r2SCAN run on ScAl7N8 (Cm), Ni on Al's site, an ordered alloy, on the 2a site with 4 N neighbours at a mean 1.91 Å (remark: this charge state isn't settled) finished: minimum Ni–N interatomic distance in charge state +2 = 1.81 Å, off-centre displacement of the Ni atom at charge +2 = 0.08 Å, minimum Ni–N interatomic distance in charge state +1 = 1.88 Å, off-centre displacement of the Ni atom at charge +1 = 0.10 Å